r2SCAN+rVV10 run on CaTi2O4 (Cmcm), (110) surface finished: work function = 2.14 eV
r²SCAN run on (10-11)-oriented BaAg2 surface (Imma, #74) finished: work function = 2.75 eV